* C5H7FO4 (P21/c): r2SCAN+rVV10 me* 8.80 m0
* Na2RaFeV2O8 (C2/m): r2SCAN+U shifted to the HSE06 gap static refractive index n(0) 2.01, ε∞ 4.06, optical constant n at 589 nm 2.12, birefringence Δn at long wavelengths 0.037, optical anisotropy Δn (589 nm) 0.072, energy at which direct absorption first reaches 1 per micrometre 2.61 eV
* Pd4CaP2 (P42/mnm): r²SCAN nearest-neighbour bond length d(Pd–P) 2.44 Å, nearest-neighbour bond length d(Ca–P) 2.99 Å
* Ga2AgRh4Fe (P4/mmm): r²SCAN DOS(EF) 0.34 per eV per atom
* K2MgO2 (Ibam): r²SCAN formation energy from the elements -1.89 eV atom⁻¹
* BiBaTlBr6 (P-31c): r2SCAN+rVV10 nearest-neighbour bond length d(Bi–Br) 2.87 Å, nearest-neighbour bond length d(Ba–Br) 3.22 Å, nearest-neighbour bond length d(Tl–Br) 3.27 Å
* Rb2Hg3Cl8 (C2/m): r2SCAN+rVV10 conduction-band effective mass at 28° from the normal to the (001) plane 0.59 m0, conduction-band effective mass along b 0.69 m0, me* at 10° from [10−1] 0.80 m0
* CrW3 (Fm-3m): r²SCAN absorption cross section per unit volume of a small sphere in water from 400 to 700 nm 9.1 μm²/μm³, absorption cross section per unit volume of a small sphere in water from 700 to 1350 nm 3.8 μm²/μm³
* PuNaS2 (R-3m): r²SCAN atomic volume 23.9 Å3/atom
* PdSc6As2S3 (C2/m): r²SCAN Vzz(As) 1.01 ×10²¹ V/m², EFG asymmetry (As) 0.75, magnitude of CQ(As) 7.60 MHz, highest nuclear quadrupole resonance frequency of arsenic 4.14 MHz
* Cd2MgF6 (P42/mnm): r²SCAN me* 0.51 m0
* Au2Sc6CO (Fm-3m): r²SCAN formation energy from the elements -1.25 eV atom⁻¹